Simulation summary

Calculations on LaSc2RuO6 (R3, no. 146) (+2.25% shear strain between [0001] and [1-100]) with PET-OMat-S (machine-learned potential) yield an energy relative to the unstrained structure of 1.018 meV/atom and a shearing stress of 1.068 GPa.
Calculations on β-tin Si (I41/amd) (+2.4% uniaxial strain along [110]) with RPBE (remark: doubtful) yield an energy relative to the unstrained structure of 4.456 meV/atom.
With PET-OMat-S (machine-learned potential), we obtain for Ti2IrPdSi4 (Pm) (+0.75% uniaxial strain along [010]) an energy relative to the unstrained structure of 0.285 meV/atom and a uniaxial tensile stress (negative in compression) of 0.721 GPa.
Calculations on GeSiN2O (P21, no. 4) (-1% biaxial strain in the (100) plane) with LDA yield an energy relative to the unstrained structure of 1.874 meV/atom and a mean in-plane stress (negative in compression) of -2.293 GPa.